{"compound": "reaction Ir(MeCp)(cod)* + O* → Ir(cyclo[CCH2CH2CHCHCH2CH2CH])(MeCp)* + OH* on Ir(100)", "system": "cod: 1,5-cyclooctadiene", "method": "r2SCAN+rVV10//rev-vdW-DF2", "remark": "this method puts whole depositions too far uphill; an adsorbate's ring lies on the surface, and has nearly left its metal", "reaction energy (each species adsorbed separately) [eV]": -3.88}